DFT results

Formula, System, Method, Remark, Decadic logarithm of the molecular desorption rate constant in s⁻¹ at 250 °C
amorphous SiO2 with 4.1 OH per nm², "MoCl5 adsorbed on a full inhibitor layer of (tert-butyl)(dimethylamino)dimethylsilane (bound by SiMe2(tBu)(NMe2) + H* → SiC6H15* + C2H7N; 2.1 per nm²), less one molecule per cell,, 1.45 nm² cell", transition-state theory on rev-vdW-DF2//r²SCAN+rVV10, not checked against measurements; one patch of a glass that a learned potential made; the slab has a lower form; with estimated vibrations, 12.1